monoclinic GeHfN8Pb2Si2 (Cm)
functional: PBEsol
remark: doubtful: the gap is so narrow that the bands may be crossed or inverted
computed smallest direct gap: 0.106 eV

trigonal GeSi (P3m1), +1.5% strain applied along the [0001] axis
functional: HSE06@PBE
computed smallest direct gap: 1.122 eV